formula & space group & case & method & calculated electronic band gap [eV] \\
\hline
Ti2SSeTe2 & P3m1 & -2.4% biaxial strain in the (0001) plane & r2SCAN+rVV10 & 0.00 \\